Within r2SCAN and PBEsol+U, Zn$_{3}$MnSe$_{4}$ [I$\bar{4}$2m, tetragonal] (remark: signs depend on the cell's orientation) is found to have a piezoelectric stress coefficient (e14) of 0.03 C/m² and a piezoelectric stress coefficient (e36) of 0.02 C/m².